According to PBEsol+D3(BJ), monoclinic Tl2In3P3S3 (Pm, no. 6) (remark: doubtful: it includes the strain energy of another functional's geometry) has an enthalpy of mixing ΔH_mix from the Pmm2 end members In5P3S3 and Tl5P3S3 of 5.298 meV per atom.